Computed values

Compound & Symmetry & Case & Functional & Remark & Result \\
\hline
orthorhombic B2 Cr1 Mn1 & Amm2 & with the lattice vectors of WCrB$_2$ & WC & - & D(E) averaged from about 0.2 eV below to about 0.2 eV above E$_F$ 0.692 states/eV per atom; avg. Fermi velocity v$_F$ 2.359 10⁵ m/s; spin polarization ratio near the Fermi energy 24.34 %; maximum local spin moment 2.278 μB \\
tetragonal Ag1 Pt5 Ta2 & P4/mmm & - & WC & - & D(E) averaged from about 0.2 eV below to about 0.2 eV above E$_F$ 0.410 states/eV per atom \\
monoclinic Hg3 K6 O1 & C2/m & under an applied pressure of 3 GPa & hybrid DFT (HSE06) & doubtful: it relaxed to a cell whose proportions differ from the given one's by over 8% & D(E) averaged from about 0.2 eV below to about 0.2 eV above E$_F$ 0.418 states/eV per atom \\
TaAl & P21/m & - & DFT (LDA) & - & D(E) averaged from about 0.2 eV below to about 0.2 eV above E$_F$ 0.494 states/eV per atom; avg. Fermi velocity v$_F$ 4.280 10⁵ m/s \\
monoclinic Hf1 Si4 Ti2 W1 & Pm & with the lattice vectors of HfZrTi$_2$Si$_4$ & r²SCAN+SOC & - & D(E) averaged from about 0.2 eV below to about 0.2 eV above E$_F$ 0.523 states/eV per atom \\
trigonal Ga2 Hf1 N2 Ta3 & P3m1 & - & hybrid DFT (HSE06) & - & D(E) averaged from about 0.2 eV below to about 0.2 eV above E$_F$ 0.293 states/eV per atom \\
orthorhombic Hf3 N4 Ru1 & Cmmm & - & hybrid DFT (HSE06) & doubtful: the cell's symmetry or starting geometry may have kept it from a lower structure & D(E) averaged from about 0.2 eV below to about 0.2 eV above E$_F$ 0.316 states/eV per atom \\
YZrIn & I4mm & - & DFT-PBEsol & - & D(E) averaged from about 0.2 eV below to about 0.2 eV above E$_F$ 0.815 states/eV per atom; avg. Fermi velocity v$_F$ 3.389 10⁵ m/s; Voigt–Reuss–Hill shear modulus 35.47 GPa; polycrystalline Young's modulus (Hill) 91.99 GPa; single-crystal elastic constant C11 118.7 GPa; single-crystal elastic constant C12 31.70 GPa \\
Rh2Ga2Ge & P-3m1 & - & hybrid DFT (HSE06) & - & D(E) averaged from about 0.2 eV below to about 0.2 eV above E$_F$ 0.348 states/eV per atom \\
orthorhombic Cr1 Ta1 W2 & Imm2 & - & HSEsol & - & D(E) averaged from about 0.2 eV below to about 0.2 eV above E$_F$ 0.311 states/eV per atom; avg. Fermi velocity v$_F$ 7.886 10⁵ m/s \\
tetragonal Ga1 Hf1 Sc1 Zn1 & I$\bar{4}$m2 & with the lattice vectors of HfTiZnGa & r²SCAN+SOC & - & D(E) averaged from about 0.2 eV below to about 0.2 eV above E$_F$ 0.644 states/eV per atom; avg. Fermi velocity v$_F$ 3.598 10⁵ m/s \\
tetragonal Ag2 Hf1 & P4/nmm & - & r²SCAN+SOC & doubtful & D(E) averaged from about 0.2 eV below to about 0.2 eV above E$_F$ 0.338 states/eV per atom \\
orthorhombic Au3 Pd2 & Immm & - & HSE12 & - & D(E) averaged from about 0.2 eV below to about 0.2 eV above E$_F$ 0.203 states/eV per atom \\
tetragonal C1 Si5 & I$\bar{4}$m2 & - & GFN1-xTB (tight binding) & - & D(E) averaged from about 0.2 eV below to about 0.2 eV above E$_F$ 0.064 states/eV per atom \\
TaCo2As2 & P-3m1 & - & MS0 & - & D(E) averaged from about 0.2 eV below to about 0.2 eV above E$_F$ 0.508 states/eV per atom \\
tetragonal In1 Lu1 O1 Y2 & P4/mmm & under an applied pressure of 15 GPa & TASK & - & D(E) averaged from about 0.2 eV below to about 0.2 eV above E$_F$ 0.460 states/eV per atom \\
orthorhombic In3 Zr5 & Cmmm & with the lattice vectors of Ti$_5$In$_3$ & rSCAN & - & D(E) averaged from about 0.2 eV below to about 0.2 eV above E$_F$ 0.679 states/eV per atom \\
cubic Al1 Pt1 Sn1 & F$\bar{4}$3m & - & TPSS & - & D(E) averaged from about 0.2 eV below to about 0.2 eV above E$_F$ 0.349 states/eV per atom; avg. Fermi velocity v$_F$ 9.761 10⁵ m/s \\
tetragonal Cr2 Cu1 Mn1 N1 & P4/mmm & - & DFT (LDA) & doubtful & D(E) averaged from about 0.2 eV below to about 0.2 eV above E$_F$ 1.318 states/eV per atom; spin polarization ratio near the Fermi energy -13.55 %; maximum local spin moment 2.568 μB \\
hexagonal Al1 B2 & P6/mmm & under uniaxial strain of +1% in the [0001] direction & DFT (r2SCAN) & - & D(E) averaged from about 0.2 eV below to about 0.2 eV above E$_F$ 0.118 states/eV per atom; E$_{strain}$ 1.196 meV atom⁻¹; uniaxial tensile stress (negative in compression) 3.857 GPa \\
monoclinic Al6 Nb1 Zr1 & C2/m & - & HISS & - & D(E) averaged from about 0.2 eV below to about 0.2 eV above E$_F$ 0.217 states/eV per atom \\
monoclinic ordered Rb$_{0.5}$Na$_{0.5}$O$_3$ & C2/m & - & hybrid DFT (HSE06) & - & D(E) averaged from about 0.2 eV below to about 0.2 eV above E$_F$ 0.783 states/eV per atom \\
Mo4W5 & P-3m1 & +4.5% shear strain between [1-100] and [0001] & hybrid DFT (HSE06) & - & D(E) averaged from about 0.2 eV below to about 0.2 eV above E$_F$ 0.370 states/eV per atom; tangential stress 7.765 GPa \\
tetragonal Ag3 Au1 Ti2 & P4mm & - & r²SCAN+rVV10 & - & D(E) averaged from about 0.2 eV below to about 0.2 eV above E$_F$ 0.449 states/eV per atom; spin polarization ratio near the Fermi energy 35.36 %; maximum local spin moment 0.577 μB \\